DFT results

PbSn$_{3}$MgSe$_{5}$ (space group Cm); SCAN+rVV10 (remark: doubtful: it includes the strain energy of another functional's geometry); E$_{mix}$ (ref. MgPb$_{4}$Se$_{5}$ and MgSn$_{4}$Se$_{5}$, both C2/m): -0.247 meV/atom